First-principles data

Formula	System	Functional	Remark	Result
amorphous SiOCN (hydrogen content 11 at.%, cell composition Si₄₀O₄₀N₁₈C₁₀H₁₄)	reaction Si-O + H2O → Si-OH + H-O of one molecule with one Si-O bond, at one 1.68 Å bond picked for a low transition state, with the attacked Si bonded to 2 O and 2 C, and the leaving O to 2 Si at an angle of 133° to the bond	r2SCAN+rVV10	the glass is a bond-switching model	computed Eg (Γ point, unreacted cell without the molecule) 4.89 eV; computed Eg (supercell, Γ, pre-reaction complex) 4.90 eV
glassy phosphosilicate network of composition Si₃₂P₄O₇₄ with 0.125 P atoms per Si	reaction P-O + HF → P-F + H-O of one molecule with one P-O bond, at one 1.58 Å bond picked for a low transition state, with the attacked P bonded to 4 O, and the leaving O to 2 P at an angle of 132° to the bond	r2SCAN+rVV10	the glass is a bond-switching model; the molecule is no longer intact at the start	computed Eg (supercell, Γ, pre-reaction complex) 5.63 eV
hydrogenated a-SiCN containing 39 atom % H (Si₃₆N₂₂C₂₈H₅₄ supercell)	reaction Si-CH3 + H2O → Si-OH + CH4 of one molecule with one Si-CH3 bond, at one 1.87 Å bond picked as typical, with the attacked Si bonded to 2 N and 2 C, and the leaving C to 3 H and 1 Si at angles of 110°, 111° and 113° to the bond	PBE0-D3(BJ) on r2SCAN+rVV10 geometries	the glass is a bond-switching model	computed Eg (Γ point, unreacted cell without the molecule) 5.67 eV; computed Eg (supercell, Γ, pre-reaction complex) 5.68 eV; computed E_LUMO − E_HOMO at Γ for the TS cell 5.67 eV; computed Eg (supercell, Γ, product state) 5.67 eV
low-k organosilicate glass (SiCOH) with a 1:3 CH3:Si ratio (Si₃₀C₁₀O₅₅H₃₀ supercell)	reaction Si-CH3 + H2O → Si-OH + CH4 of one molecule with one Si-CH3 bond, at one 1.83 Å bond picked for a low transition state, with the attacked Si bonded to 3 O and 1 C, and the leaving C to 3 H and 1 Si at angles of 109°, 111° and 113° to the bond	PBE0-D3(BJ) on r2SCAN+rVV10 geometries	the glass is a bond-switching model	computed Eg (Γ point, unreacted cell without the molecule) 8.08 eV; computed Eg (supercell, Γ, pre-reaction complex) 7.58 eV; computed E_LUMO − E_HOMO at Γ for the TS cell 6.79 eV; computed Eg (supercell, Γ, product state) 8.08 eV
amorphous hydrogenated silicon carbide (a-SiC:H) containing 42 at.% hydrogen (Si₄₀C₄₄H₆₀ model)	reaction Si-Si + HF → Si-F + H-Si of one molecule with one Si-Si bond, at one 2.4 Å bond picked as typical, with the attacked Si bonded to 1 H, 1 C and 2 Si, and the leaving Si to 3 C and 1 Si at angles of 89°, 111° and 119° to the bond	PBE0-D3(BJ) on r2SCAN+rVV10 geometries	the glass is a bond-switching model	computed Eg (Γ point, unreacted cell without the molecule) 4.57 eV; computed Eg (supercell, Γ, pre-reaction complex) 4.57 eV; computed Eg (supercell, Γ, product state) 4.58 eV
amorphous-phase Al₂O₃	reaction Al-O + H2O → Al-OH + H-O of one molecule with one Al-O bond, at one 1.78 Å bond picked as typical, with the attacked Al bonded to 5 O, and the leaving O to 3 Al at angles of 129° and 136° to the bond	PBE0-D3(BJ) on r2SCAN+rVV10 geometries	a learned potential made the glass; the attacked bond doesn't fully break	computed Eg (supercell, Γ, product state) 6.28 eV
amorphous-phase ZrSiO₄	reaction Zr-O + H2O → Zr-OH + H-O of one molecule with one Zr-O bond, at one 2.09 Å bond picked for a low transition state, with the attacked Zr bonded to 5 O, and the leaving O to 3 Zr at angles of 98° and 149° to the bond	PBE0-D3(BJ) on r2SCAN+rVV10 geometries	a learned potential made the glass; the attacked bond doesn't fully break	computed E_LUMO − E_HOMO at Γ for the TS cell 6.22 eV; computed Eg (supercell, Γ, product state) 6.26 eV
amorphous Ta2O5	reaction Ta-O + H2O → Ta-OH + H-O of one molecule with one Ta-O bond, at one 1.85 Å bond picked for a low transition state, with the attacked Ta bonded to 5 O, and the leaving O to 2 Ta at an angle of 134° to the bond	PBE0-D3(BJ) on r2SCAN+rVV10 geometries	a learned potential made the glass; the attacked bond doesn't fully break	computed Eg (supercell, Γ, product state) 5.47 eV
a-Si:H with 10 at.% H (H₁₂Si₁₀₈ model)	reaction Si-H + HF → Si-F + H2 of one molecule with one Si-H bond, at one 1.49 Å bond picked as typical, with the attacked Si bonded to 2 H and 2 Si, and the leaving H to 1 Si	PBE0-D3(BJ) on r2SCAN+rVV10 geometries	a learned potential made the glass	computed Eg (Γ point, unreacted cell without the molecule) 2.44 eV; computed Eg (supercell, Γ, pre-reaction complex) 2.42 eV; computed E_LUMO − E_HOMO at Γ for the TS cell 2.42 eV; computed Eg (supercell, Γ, product state) 2.43 eV
amorphous-phase Al₂SiO₅	reaction Si-O + NH3 → Si-NH2 + H-O of one molecule with one Si-O bond, at one 1.57 Å bond picked for a low transition state, with the attacked Si bonded to 4 O, and the leaving O to 1 Si and 1 Al at an angle of 147° to the bond	r2SCAN+rVV10	a learned potential made the glass; the attacked bond doesn't fully break	computed E_LUMO − E_HOMO at Γ for the TS cell 4.16 eV; computed Eg (supercell, Γ, product state) 4.21 eV
amorphous-phase HfAl₂O₅	reaction Al-O + HF → Al-F + H-O of one molecule with one Al-O bond, at one 1.84 Å bond picked as typical, with the attacked Al bonded to 6 O, and the leaving O to 3 Al at angles of 98° and 105° to the bond	r2SCAN+rVV10	a learned potential made the glass; the molecule splits at another bond first; the attacked bond doesn't fully break	computed Eg (supercell, Γ, product state) 4.74 eV
fluorinated silicate glass (SiOF) containing 7 at.% F (Si₃₆F₈O₆₈ cell)	reaction Si-O + HCl → Si-Cl + H-O of one molecule with one Si-O bond, at one 1.59 Å bond picked as typical, with the attacked Si bonded to 1 F and 3 O, and the leaving O to 2 Si at an angle of 153° to the bond	PBE0-D3(BJ) on r2SCAN+rVV10 geometries	the glass is a bond-switching model; the attacked bond doesn't fully break	computed E_LUMO − E_HOMO at Γ for the TS cell 7.04 eV; computed Eg (supercell, Γ, product state) 7.56 eV
organosilicate glass (SiCOH) with two methyl groups to three Si (modelled as Si27C18O45H54)	reaction Si-CH3 + CH3OH → Si-OCH3 + CH4 of one molecule with one Si-CH3 bond, at one 1.83 Å bond picked as typical, with the attacked Si bonded to 3 O and 1 C, and the leaving C to 3 H and 1 Si at angles of 108°, 111° and 113° to the bond	PBE0-D3(BJ) on r2SCAN+rVV10 geometries	the glass is a bond-switching model	computed Eg (Γ point, unreacted cell without the molecule) 7.97 eV; computed Eg (supercell, Γ, pre-reaction complex) 7.30 eV; computed E_LUMO − E_HOMO at Γ for the TS cell 7.44 eV; computed Eg (supercell, Γ, product state) 7.96 eV
Si₅₂N₅₆H₁₆ model of Si-rich a-SiN:H with 13% hydrogen content	reaction Si-N + HF → Si-F + H-N of one molecule with one Si-N bond, at one 1.71 Å bond picked as typical, with the attacked Si bonded to 1 H and 3 N, and the leaving N to 3 Si at angles of 115° and 118° to the bond	PBE0-D3(BJ) on r2SCAN+rVV10 geometries	the glass is a bond-switching model	computed Eg (Γ point, unreacted cell without the molecule) 4.09 eV; computed Eg (supercell, Γ, pre-reaction complex) 4.06 eV
amorphous-phase MgSiO₃	reaction Mg-O + H2O → Mg-OH + H-O of one molecule with one Mg-O bond, at one 1.99 Å bond picked as typical, with the attacked Mg bonded to 5 O, and the leaving O to 1 Si and 2 Mg at angles of 121° and 145° to the bond	PBE0-D3(BJ) on r2SCAN+rVV10 geometries	a learned potential made the glass	computed Eg (Γ point, unreacted cell without the molecule) 6.20 eV; computed Eg (supercell, Γ, pre-reaction complex) 6.22 eV
amorphous silicon nitride with 20 at.% incorporated H (SiN:H, simulated as Si₄₄N₆₂H₂₆)	reaction Si-N + NH3 → Si-NH2 + H-N of one molecule with one Si-N bond, at one 1.71 Å bond picked as typical, with the attacked Si bonded to 4 N, and the leaving N to 3 Si at angles of 111° and 131° to the bond	PBE0-D3(BJ) on r2SCAN+rVV10 geometries	the glass is a bond-switching model; the attacked bond doesn't fully break	computed E_LUMO − E_HOMO at Γ for the TS cell 6.03 eV; computed Eg (supercell, Γ, product state) 5.90 eV